Calculated properties

| Compound | Space group | Functional | Result |
|---|---|---|---|
| Ru₂LaAs₂ | I4/mmm, no. 139 | r²SCAN | K0 110 GPa |
| K2AgBi | Cmcm | r²SCAN+rVV10 | K0 19 GPa |
| SnAsPS | Pmn2₁, no. 31 | r²SCAN+rVV10 | calculated density 4.62 g/cm3 |
| CsAlO2 | Cmce | r²SCAN | formation enthalpy -2.8 eV atom⁻¹ |